## orthorhombic K2PdS2 (potassium palladium sulfide) (space group Immm), gap: HSE06, wavelength: 193, period: 100, width: 30, height: 150
PBEsol with the gap of HSE06, with independent particles results
film's refractive index n at 193 nm: 2.04
film's extinction coefficient k at 193 nm: 1.18

## monoclinic Sr5Ge2N6 (space group C2/c), gap: HSE06, wavelength: 193, period: 100, width: 30, height: 150
r2SCAN with the gap of HSE06, with independent particles results
film's refractive index n at 193 nm: 2.29
film's extinction coefficient k at 193 nm: 1.11

## LiAlTe2 (space group I-42d), gap: own, wavelength: 193, period: 100, width: 30, height: 150
r2SCAN+rVV10, with independent particles results
film's refractive index n at 193 nm: 1.83
film's extinction coefficient k at 193 nm: 2.20

## tetragonal NiIr2O6 (nickel iridium oxide) (space group P4_2/mnm), gap: HSE06, wavelength: 193, period: 100, width: 30, height: 150
r2SCAN, with independent particles results
film's refractive index n at 193 nm: 2.11
film's extinction coefficient k at 193 nm: 1.25

## YInRh2O6 (space group Pmc21), gap: HSE06, wavelength: 193, period: 100, width: 30, height: 150
r2SCAN with the gap of HSE06, with independent particles results
film's refractive index n at 193 nm: 2.34
film's extinction coefficient k at 193 nm: 1.29

## rhombohedral BiScCl6 (bismuth scandium chloride) (space group R3), gap: HSE06, wavelength: 193, period: 100, width: 30, height: 200
r2SCAN with the gap of HSE06, with independent particles results
film's refractive index n at 193 nm: 2.18
film's extinction coefficient k at 193 nm: 1.17